Task: estimate the PBEsol result for rhombohedral NV2Zn (R-3m).
Answer: lowest optical phonon at the zone centre (negative if imaginary) 128.7 cm⁻¹